formula & symmetry & system & theory & remark & result & experimental value \\
\hline
Mg4CsPAs2 & #123 & under biaxial strain of +2% in the (100) plane, other dimensions fixed & HSE06 & - & calculated smallest direct gap 2.040 eV; energy relative to the unstrained cell 4.624 meV/atom; mean in-plane stress, positive in tension 1.340 GPa & - \\
orthorhombic AlLa$_{2}$Si$_{2}$ & Immm & - & r2SCAN & - & formation energy -0.69 eV per atom & - \\
tetragonal AlIr$_{3}$V$_{2}$ & P4/mmm & - & TM & doubtful: the cell isn't fully relaxed & density of states within about 0.2 eV of the Fermi level 0.767 states/eV per atom & - \\
hexagonal Zn$_{2}$Sr & P6/mmm & - & BEEF-vdW & - & calculated band gap 0.00 eV & - \\
V4ZnC2Sb & P-6m2 & - & PBEsol & - & calculated band gap 0.00 eV & - \\
Cu2CdGeSeTe3 & Cm & +0.75% biaxial strain in the (001) plane & PBEsol & - & density of states within about 0.2 eV of the Fermi level 0.055 states/eV per atom; energy relative to the unstrained cell 0.568 meV/atom; mean in-plane stress, positive in tension 0.453 GPa & - \\
Cu2CdTiS2Se2 & Fmm2 & - & r2SCAN & - & mean electron effective mass 0.86 electron masses & - \\
hexagonal Ru$_{7}$Ti & P$\bar{6}$m2 & - & HSE06 & - & density of states within about 0.2 eV of the Fermi level 0.734 states/eV per atom & - \\
orthorhombic CoIrRuNb & Pmmm & ε$_{biax}$ = -1.6% in the (001) plane & r2SCAN & without LO-TO splitting & highest zone-center phonon frequency 219 cm⁻¹ & - \\
tetragonal AuRh$_{4}$ & I4/m & - & r2SCAN & - & density of states within about 0.4 eV of the Fermi level 1.426 states/eV per atom; highest zone-centre vibration of the computed cell 222.6 cm⁻¹ & - \\
orthorhombic HgRbCsGeSe$_{4}$ & I222 & - & r2SCAN & - & volume 31.8 Å³ per atom & - \\
MgSnO3 & P21/m & -3% biaxial strain in the (001) plane & r2SCAN+D3(BJ) & without LO-TO splitting & highest zone-center phonon frequency 793 cm⁻¹ & - \\
kesterite Cu2CdGeS4 & I-4 & - & r2SCAN & - & density 4.605 g/cm³; mean distance to the nearest neighbour 2.305 Å; lattice constant a 5.401 Å; lattice constant c 10.89 Å; mean distance from the Cd site to its 4 nearest neighbours 2.520 Å & Cu2CdGeS4 (wurtz-stannite, Pmn21): density 4.595 g/cm³ (300 K, X-ray) \\
orthorhombic PdNi$_{5}$Hf$_{3}$Mg$_{3}$ & Cmm2 & - & SOGGA & - & density of states within about 0.4 eV of the Fermi level 0.609 states/eV per atom; energy of mixing from MgHfPd2 and MgHfNi2 in the P4/mmm structure 3.127 meV/atom & - \\
tetragonal InTi$_{2}$LuC & P4/mmm & lattice parameters set to ScTi$_{2}$InC values & WC & - & density of states within about 0.2 eV of the Fermi level 0.658 states/eV per atom & - \\
β-indium monoselenide & P6$_{3}$/mmc & -1% uniaxial strain parallel to [11$\bar{2}$0] & PET-OMAD-S+D3(BJ) (machine-learned potential) & - & energy relative to the unstrained cell 0.504 meV/atom; uniaxial stress, positive in tension -0.568 GPa & - \\